Computed values

formula	space group	case	theory	remark	result
diamond cubic Si	Fd-3m	Mo on Si's site, charge -1, spin 1/2, about D2d symmetry, nucleus: Si with 4 Si at 2.35 to 2.36 Å, 4.51 Å from the atom with the most spin, mean of 8 alike	DD-PBE0 on HSE06 geometries	-	spin density integrated over the atom's Voronoi cell 0.000 electrons
alpha-quartz SiO₂	P3₂21, no. 154	interstitial F atom complexed with Ge on the Si site, charge 0, spin 1/2, about C1 symmetry, nucleus: F with 1 Ge at 1.82 Å and 1 O at 2.02 Å, part of the defect, 2.02 Å from the atom with the most spin	HSE06	HSE06, which gave the structure, may spread the hole too far	spin density integrated over the atom's Voronoi cell 0.232 electrons; atomic s spin population ρs (PAW sphere) 0.004 electrons; p-orbital spin population in the atom's PAW sphere 0.225 electrons
4H-SiC	-	Si vacancy complexed with a C vacancy, 4H polytype, charge +1, spin 3/2, on the hexagonal site of C and the hexagonal site of Si, about C3v symmetry, nucleus: Si with 4 C at 1.88 to 1.89 Å, 3.58 Å from the atom with the most spin, mean of 3 alike	r²SCAN on HSE06 geometries	a state with opposed spins is lower; not HSE06's ground state	spin density integrated over the atom's Voronoi cell 0.000 electrons
beta-Si3N4	P63/m	vacancy of Si, charge 0, spin 1, about Cs symmetry, nucleus: Si with 4 N at 1.70 to 1.74 Å, 1.7 Å from the atom with the most spin, mean of 2 alike	HSE06	-	spin density integrated over the atom's Voronoi cell 0.006 electrons; atomic s spin population ρs (PAW sphere) -0.004 electrons; p-orbital spin population in the atom's PAW sphere -0.007 electrons; d-projected spin magnetization within the atom's PAW sphere 0.009 electrons
monoclinic HfO₂	-	interstitial H atom complexed with F on the O site, charge -1, spin 1/2, on the O site with 3 Hf at a mean 2.08 Å, about C1 symmetry, nucleus: Hf with 7 O at 2.05 to 2.22 Å, 4.08 Å from the atom with the most spin	DD-PBE0 on HSE06 geometries	this charge is never the stable one	spin density integrated over the atom's Voronoi cell 0.022 electrons
zinc blende SiGe	F4̄3m, no. 216	Ge vacancy, an ordered alloy, charge -3, spin 1/2, about C2v symmetry, nucleus: Ge with 4 Si at 2.40 to 2.43 Å, 6.51 Å from the atom with the most spin, mean of 2 alike	DD-PBE0 on HSE06 geometries	a lower, rearranged state exists; the state is in doubt	spin density integrated over the atom's Voronoi cell 0.016 electrons